Calculated properties

Bi1 Cs3 Se4 (space group P2$_{1}$2$_{1}$2$_{1}$) by r2SCAN+rVV10 → elongation of the equilibrium shape 1.05, flatness of the equilibrium shape 1.05, share of the equilibrium shape on its main form of face 35 %, mean surface energy of the equilibrium shape 0.26 J/m², formation energy of a 5 nm particle -0.928 eV per atom, sphericity of the equilibrium shape 0.94
As24 La29 Se3 Te4 (space group I4/mmm) by r2SCAN+rVV10 → elongation of the equilibrium shape 1, flatness of the equilibrium shape 1.09, mean surface energy of the equilibrium shape 0.69 J/m², formation energy of a 5 nm particle -1.654 eV per atom, sphericity of the equilibrium shape 0.81
B6 Cs1 Hf12 S24 Sc16 (space group P$\bar{6}$m2) by r2SCAN+rVV10 → elongation of the equilibrium shape 1, share of the equilibrium shape on its main form of face 64 %, sphericity of the equilibrium shape 0.69
Ba3 Ge1 O5 (space group I4/mcm) by r²SCAN → elongation of the equilibrium shape 1.09, flatness of the equilibrium shape 1, share of the equilibrium shape on its main form of face 40 %, mean surface energy of the equilibrium shape 0.77 J/m², formation energy of a 5 nm particle -2.629 eV per atom, sphericity of the equilibrium shape 0.93
Nb2 O7 Sr3 (space group I4/mmm) by r²SCAN → elongation of the equilibrium shape 1, flatness of the equilibrium shape 1.15, share of the equilibrium shape on its main form of face 29 %, mean surface energy of the equilibrium shape 1.05 J/m², formation energy of a 5 nm particle -2.951 eV per atom, sphericity of the equilibrium shape 0.92
Li2Ta7C6N2 (space group P-3m1) by r²SCAN → elongation of the equilibrium shape 1, flatness of the equilibrium shape 7.84, share of the equilibrium shape on its main form of face 80 %, mean surface energy of the equilibrium shape 0.48 J/m², formation energy of a 5 nm particle -0.693 eV per atom, sphericity of the equilibrium shape 0.49
α-Co$_{2}$Si by r²SCAN → elongation of the equilibrium shape 1.04, flatness of the equilibrium shape 1.01, share of the equilibrium shape on its main form of face 26 %, mean surface energy of the equilibrium shape 2.20 J/m², formation energy of a 5 nm particle -0.135 eV per atom, sphericity of the equilibrium shape 0.95
MgNi2O3 (space group Immm) by r2SCAN+U → elongation of the equilibrium shape 1.01, flatness of the equilibrium shape 1.01, share of the equilibrium shape on its main form of face 67 %, mean surface energy of the equilibrium shape 1.12 J/m², formation energy of a 5 nm particle -1.752 eV per atom, sphericity of the equilibrium shape 0.81
Ge2 Sc1 (space group Cmcm) by r2SCAN+rVV10 (remark: with most of the surface rearranged) → elongation of the equilibrium shape 1.09, flatness of the equilibrium shape 1.01, share of the equilibrium shape on its main form of face 43 %, mean surface energy of the equilibrium shape 1.26 J/m², formation energy of a 5 nm particle -0.430 eV per atom, sphericity of the equilibrium shape 0.95
Ag1 Cu1 Sn1 Te4 Zn1 (space group I$\bar{4}$) by r2SCAN+rVV10 → elongation of the equilibrium shape 1.08, flatness of the equilibrium shape 1, share of the equilibrium shape on its main form of face 32 %, mean surface energy of the equilibrium shape 0.47 J/m², formation energy of a 5 nm particle -0.123 eV per atom, sphericity of the equilibrium shape 0.96
Be1 Ge3 Hf1 Se1 Zr1 (space group Cmcm) by r²SCAN → elongation of the equilibrium shape 1.03, share of the equilibrium shape on its main form of face 59 %
Cd1 Hg1 S1 Te1 (space group R3m) by r2SCAN+rVV10 → elongation of the equilibrium shape 1.11, flatness of the equilibrium shape 1, share of the equilibrium shape on its main form of face 54 %, mean surface energy of the equilibrium shape 0.29 J/m², formation energy of a 5 nm particle -0.316 eV per atom, sphericity of the equilibrium shape 0.90